First-principles data

compound & case & method & surface energy relative to the bulk and H2 molecules [J/m²] \\
\hline
diamond-cubic Ge (001) & 8.5 Å film with H-terminated surfaces & LDA & 0.266 \\